DFT results

binary-encounter-Bethe (BEB) theory on Hartree-Fock orbitals with an ωB97M-V threshold gives gaseous Ge(iPr)Cl3 (name: trichloro(isopropyl)germane) (remark: not checked against measurements) a peak total electron-impact ionization cross section of 19.3 Å² and an electron energy at the peak of the ionization cross section of 72 eV.

binary-encounter-Bethe (BEB) theory on Hartree-Fock orbitals with an ωB97M-V threshold predicts that gaseous Rh(NH2)2 (name: diamidorhodium) (remark: not checked against measurements; its ionization threshold is unsure; Hartree-Fock's electronic state may differ from DFT's) has a peak total electron-impact ionization cross section of 10.7 Å² and an electron energy at the peak of the ionization cross section of 80 eV.

binary-encounter-Bethe (BEB) theory on Hartree-Fock orbitals with an ωB97M-V threshold gives gaseous Al(OMe)3 (name: trimethoxoaluminium) (remark: not checked against measurements) a peak total electron-impact ionization cross section of 15.3 Å² and an electron energy at the peak of the ionization cross section of 84 eV.

binary-encounter-Bethe (BEB) theory on Hartree-Fock orbitals with an ωB97M-V threshold gives gaseous SiH2(NHMe2) (name: (dimethylamine)dihydridosilicon) (remark: not checked against measurements) a peak total electron-impact ionization cross section of 12.7 Å² and an electron energy at the peak of the ionization cross section of 64 eV.

binary-encounter-Bethe (BEB) theory on Hartree-Fock orbitals with an ωB97M-V threshold predicts that gaseous Zn(SMe) (name: (methanethiolato)zinc) (remark: not checked against measurements) has a peak total electron-impact ionization cross section of 10.1 Å² and an electron energy at the peak of the ionization cross section of 64 eV.

binary-encounter-Bethe (BEB) theory on Hartree-Fock orbitals with an ωB97M-V threshold predicts that gaseous LaCl2(NEtMe) (name: dichloro(ethylmethylamido)lanthanum) (remark: not checked against measurements; Hartree-Fock's electronic state may differ from DFT's) has a peak total electron-impact ionization cross section of 21.6 Å² and an electron energy at the peak of the ionization cross section of 72 eV.

binary-encounter-Bethe (BEB) theory on Hartree-Fock orbitals with an ωB97M-V threshold predicts that gaseous InMe3(PMe3) (name: trimethyl(trimethylphosphine)indium) (remark: not checked against measurements) has a peak total electron-impact ionization cross section of 25.9 Å² and an electron energy at the peak of the ionization cross section of 72 eV.

binary-encounter-Bethe (BEB) theory on Hartree-Fock orbitals with an ωB97M-V threshold gives gaseous MoCp(NH2)2 (name: diamido(cyclopentadienyl)molybdenum) (remark: not checked against measurements; Hartree-Fock's electronic state may differ from DFT's; a ground state's spin is unsure) a peak total electron-impact ionization cross section of 21.1 Å² and an electron energy at the peak of the ionization cross section of 74 eV.

binary-encounter-Bethe (BEB) theory on Hartree-Fock orbitals with an ωB97M-V threshold predicts that gaseous Mn(CO)2 (name: dicarbonylmanganese) (remark: not checked against measurements; Hartree-Fock's electronic state may differ from DFT's) has a peak total electron-impact ionization cross section of 9.08 Å² and an electron energy at the peak of the ionization cross section of 88 eV.

binary-encounter-Bethe (BEB) theory on Hartree-Fock orbitals with an ωB97M-V threshold predicts that gaseous HfCl3I (name: trichloroiodohafnium) (remark: not checked against measurements; Hartree-Fock's electronic state may differ from DFT's) has a peak total electron-impact ionization cross section of 17.3 Å² and an electron energy at the peak of the ionization cross section of 66 eV.

binary-encounter-Bethe (BEB) theory on Hartree-Fock orbitals with an ωB97M-V threshold gives gaseous Al(OiPr)3 (name: triisopropoxoaluminium) (remark: not checked against measurements) a peak total electron-impact ionization cross section of 30.3 Å² and an electron energy at the peak of the ionization cross section of 80 eV.

binary-encounter-Bethe (BEB) theory on Hartree-Fock orbitals with an ωB97M-V threshold gives gaseous SnBrI (name: bromoiodotin) (remark: not checked against measurements) a peak total electron-impact ionization cross section of 13.6 Å² and an electron energy at the peak of the ionization cross section of 54 eV.

binary-encounter-Bethe (BEB) theory on Hartree-Fock orbitals with an ωB97M-V threshold predicts that gaseous LuS (name: lutetium monosulfide) (remark: not checked against measurements; Hartree-Fock's electronic state may differ from DFT's) has a peak total electron-impact ionization cross section of 10.2 Å² and an electron energy at the peak of the ionization cross section of 52 eV.

binary-encounter-Bethe (BEB) theory on Hartree-Fock orbitals with an ωB97M-V threshold gives gaseous iPr-fmd (name: the neutral radical of the N,N'-diisopropylformamidinato ligand) a peak total electron-impact ionization cross section of 20.8 Å².

binary-encounter-Bethe (BEB) theory on Hartree-Fock orbitals with an ωB97M-V threshold predicts that gaseous SiH3Cl (name: chlorosilane) has a peak total electron-impact ionization cross section of 7.47 Å².

binary-encounter-Bethe (BEB) theory on Hartree-Fock orbitals with an ωB97M-V threshold gives gaseous IrO2Cl2 (name: dichlorodioxoiridium) (remark: not checked against measurements; its ionization threshold is unsure; Hartree-Fock's electronic state may differ from DFT's) a peak total electron-impact ionization cross section of 12.2 Å² and an electron energy at the peak of the ionization cross section of 85 eV.

binary-encounter-Bethe (BEB) theory on Hartree-Fock orbitals with an ωB97M-V threshold gives gaseous SeH(NHMe) (name: hydrido(methylamido)selenium) (remark: not checked against measurements) a peak total electron-impact ionization cross section of 9.58 Å² and an electron energy at the peak of the ionization cross section of 68 eV.

binary-encounter-Bethe (BEB) theory on Hartree-Fock orbitals with an ωB97M-V threshold predicts that gaseous ZrCl3(OEt) (name: trichloro(ethoxo)zirconium) (remark: not checked against measurements; Hartree-Fock's electronic state may differ from DFT's) has a peak total electron-impact ionization cross section of 19.3 Å² and an electron energy at the peak of the ionization cross section of 76 eV.

binary-encounter-Bethe (BEB) theory on Hartree-Fock orbitals with an ωB97M-V threshold gives gaseous Zn(NEt2)2 (name: bis(diethylamido)zinc) (remark: not checked against measurements) a peak total electron-impact ionization cross section of 28.8 Å² and an electron energy at the peak of the ionization cross section of 77 eV.

binary-encounter-Bethe (BEB) theory on Hartree-Fock orbitals with an ωB97M-V threshold predicts that gaseous LaCl3(AsH3) (name: (arsine)trichlorolanthanum) (remark: not checked against measurements; Hartree-Fock's electronic state may differ from DFT's) has a peak total electron-impact ionization cross section of 19.1 Å² and an electron energy at the peak of the ionization cross section of 67 eV.

binary-encounter-Bethe (BEB) theory on Hartree-Fock orbitals with an ωB97M-V threshold predicts that gaseous W(iPr)F5 (name: pentafluoro(isopropyl)tungsten) (remark: not checked against measurements; Hartree-Fock's electronic state may differ from DFT's) has a peak total electron-impact ionization cross section of 15.0 Å² and an electron energy at the peak of the ionization cross section of 103 eV.

binary-encounter-Bethe (BEB) theory on Hartree-Fock orbitals with an ωB97M-V threshold predicts that gaseous ZnEt2(OH2) (name: aquadiethylzinc) (remark: not checked against measurements) has a peak total electron-impact ionization cross section of 16.7 Å² and an electron energy at the peak of the ionization cross section of 78 eV.

binary-encounter-Bethe (BEB) theory on Hartree-Fock orbitals with an ωB97M-V threshold predicts that gaseous RhCp (name: (cyclopentadienyl)rhodium) (remark: not checked against measurements; Hartree-Fock's electronic state may differ from DFT's) has a peak total electron-impact ionization cross section of 17.5 Å² and an electron energy at the peak of the ionization cross section of 72 eV.

binary-encounter-Bethe (BEB) theory on Hartree-Fock orbitals with an ωB97M-V threshold predicts that gaseous W(C6H6) (name: (benzene)tungsten) (remark: not checked against measurements; Hartree-Fock's electronic state may differ from DFT's; a ground state's spin is unsure) has a peak total electron-impact ionization cross section of 19.7 Å² and an electron energy at the peak of the ionization cross section of 66 eV.

binary-encounter-Bethe (BEB) theory on Hartree-Fock orbitals with an ωB97M-V threshold predicts that gaseous SnCl2(PMe3) (name: dichloro(trimethylphosphine)tin) (remark: not checked against measurements) has a peak total electron-impact ionization cross section of 22.3 Å² and an electron energy at the peak of the ionization cross section of 66 eV.

binary-encounter-Bethe (BEB) theory on Hartree-Fock orbitals with an ωB97M-V threshold predicts that gaseous V(O)H2 (name: dihydridooxovanadium) (remark: not checked against measurements; its ionization threshold is unsure; Hartree-Fock's electronic state may differ from DFT's) has a peak total electron-impact ionization cross section of 6.04 Å² and an electron energy at the peak of the ionization cross section of 77 eV.

binary-encounter-Bethe (BEB) theory on Hartree-Fock orbitals with an ωB97M-V threshold gives gaseous ReO(OH) (name: hydroxooxorhenium) (remark: not checked against measurements; Hartree-Fock's electronic state may differ from DFT's) a peak total electron-impact ionization cross section of 7.95 Å² and an electron energy at the peak of the ionization cross section of 84 eV.

binary-encounter-Bethe (BEB) theory on Hartree-Fock orbitals with an ωB97M-V threshold gives gaseous ZnEt(iBu) (name: ethyl(isobutyl)zinc) (remark: not checked against measurements) a peak total electron-impact ionization cross section of 19.2 Å² and an electron energy at the peak of the ionization cross section of 76 eV.

binary-encounter-Bethe (BEB) theory on Hartree-Fock orbitals with an ωB97M-V threshold gives gaseous TiF2(NH3) (name: amminedifluorotitanium) (remark: not checked against measurements; Hartree-Fock's electronic state may differ from DFT's) a peak total electron-impact ionization cross section of 8.21 Å² and an electron energy at the peak of the ionization cross section of 101 eV.

binary-encounter-Bethe (BEB) theory on Hartree-Fock orbitals with an ωB97M-V threshold predicts that gaseous AuMe2(PMe3) (name: dimethyl(trimethylphosphine)gold) (remark: not checked against measurements; Hartree-Fock's electronic state may differ from DFT's) has a peak total electron-impact ionization cross section of 24.4 Å² and an electron energy at the peak of the ionization cross section of 72 eV.

binary-encounter-Bethe (BEB) theory on Hartree-Fock orbitals with an ωB97M-V threshold gives gaseous Ni(EtCp)H (name: (ethylcyclopentadienyl)hydridonickel) (remark: not checked against measurements; its ionization threshold is unsure; Hartree-Fock's electronic state may differ from DFT's) a peak total electron-impact ionization cross section of 18.4 Å² and an electron energy at the peak of the ionization cross section of 78 eV.

binary-encounter-Bethe (BEB) theory on Hartree-Fock orbitals with an ωB97M-V threshold gives gaseous HfF(OH)3 (name: fluorotrihydroxohafnium) (remark: not checked against measurements; Hartree-Fock's electronic state may differ from DFT's) a peak total electron-impact ionization cross section of 9.69 Å² and an electron energy at the peak of the ionization cross section of 100 eV.